{"formula": "RbOH·H2O", "sg": "Cmc21", "xc": "DFT (r2SCAN)", "position of the strongest infrared absorption band [cm⁻¹]": 2630, "intensity of the strongest IR band [km/mol]": 3812, "ΣI_IR [km/mol]": 6455, "highest polar LO phonon frequency [cm⁻¹]": 3705}
{"formula": "hexagonal CuGeS7Y3", "sg": "P63, #173", "case": "temperature: 600 K", "xc": "DFT (r2SCAN)", "phonon frequency at which cumulative κ_lat reaches 50% of the total [cm⁻¹]": 42, "phonon frequency at which cumulative κ_lat reaches 90% of the total [cm⁻¹]": 93}